Calculated properties

Si3H, two-dimensional (2D) nanosheet, with F for the outermost H | PBE0@PBE | theoretical bandgap 2.15 eV
Cu3Se2 (P-421m), (100) surface, 9.4 Å film | DFT-r2SCAN | near-Fermi-level density of states (DOS, window half-width ≈ 0.2 eV) 0.677 states/eV per atom
hafnium titanate (No. 109), (110)-oriented surface, 7.1 Å film | DFT-HSE06 | CBM depth below vacuum 4.46 eV
Ge5SSeTe3 (Cm) | DFT-PBE | shortest interatomic distance d_min 2.493 Å
Cu3AgBr4 (No. 215) | PET-MAD-S 1.6+D3(BJ) (machine-learned potential) | transverse acoustic velocity vT in polycrystalline form 0.979 km/s | Debye temperature from elastic constants 115.5 K
Ga3V3N8 (No. 6), neutral interstitial H, 28-atom cell | DFT-PBEsol | total spin magnetic moment of the cell 0.999 μ_B | largest on-site spin moment 0.436 μ_B
La2Zr2O7 (Fd-3m), Ga substituting for Zr, 1 in 8 | MACE-MPA-0 (machine-learned potential) | substitutional energy 5.83 eV
Ga4Al2As5N (No. 6), neutral antisite As on the Ga sublattice (site 1 of 4), 24-atom cell, from the pure elements | PET-OMat-S (machine-learned potential) | formation energy E_f 1.55 eV
scandium orthotantalate (No. 7) | DFT-r2SCAN (remark: doubtful: it includes the strain energy of another functional's geometry) | ΔHf -3.45 eV/atom
NbW2MoS8 (No. 25), neutral interstitial O, 24-atom cell | GFN1-xTB (tight binding) | near-Fermi-level density of states (DOS, window half-width ≈ 0.4 eV) 0.334 states/eV per atom
In2SeS (No. 164), two-dimensional (2D) nanosheet, 3 layers | HSE06@PBE (remark: doubtful) | ionization energy 6.26 eV
strontium iron arsenide (No. 139) | MACE-MPA-0 (machine-learned potential) | ΔHf -0.54 eV/atom
FeCoB2 (No. 38) | SevenNet-0 (machine-learned potential) | average volume per atom 7.9 Å3/atom
HfRh3 (Pm-3m), Zr substituting for Hf, 1 in 8 | DFT-PBE | near-Fermi-level density of states (DOS, window half-width ≈ 0.4 eV) 0.909 states/eV per atom
NbMoSe4 (No. 8), two-dimensional (2D) nanosheet, 1 layer | r2SCAN+D3(BJ)-ATM | cleavage energy 0.37 J/m^2
In3Al2As4Sb (No. 160), (11-20)-oriented surface, 8.6 Å film | DFT-PBE | ionization energy 4.94 eV
In2GaAlO6 (No. 146), Cd on the Ga site, 1 in 4 | PBE+D3(BJ) (remark: doubtful: it includes the strain energy of another functional's geometry) | substitutional energy 3.87 eV
bcc gold, (111)-oriented surface, 8.6 Å film | PBE+D3(BJ) (remark: doubtful: it includes the strain energy of another functional's geometry) | E_surf 1.51 J/m^2 [experimental value: Au (Fm-3m): mean surface energy = 1.41 J/m² (near melting point)]
TiSnSi2O8 (No. 143) | DFT-PBE (remark: doubtful) | electron effective mass m* 5.20 mₑ
Al6SbAs4P (No. 8) | SevenNet-0 (machine-learned potential) | average volume per atom 24.0 Å3/atom
Sr3CaHf2Sn2O12 (P-4) | DFT-PBEsol | mass per unit volume 6.866 g cm⁻³ | mean nearest-neighbour (NN) spacing 2.152 Å | a 5.668 Å | lattice parameter c 8.200 Å | average distance between Sr and its 8 nearest neighbours 2.708 Å | average distance between Ca and its 8 nearest neighbours 2.665 Å
MgAl2Si2, (11-20) slab, about 8 Å thick (on the ordered crystal's own axes) | DFT-PBE | electron work function 4.25 eV
Pb4Al2TaNbO12 (No. 139), neutral native Al interstitial, 40-atom cell | DFT-r2SCAN (remark: doubtful) | total spin magnetic moment of the cell 0.111 μ_B | largest on-site spin moment 0.020 μ_B
β-gallium sesquioxide, (001)-oriented surface, 22.6 Å film | DFT-r2SCAN | E_surf 1.34 J/m^2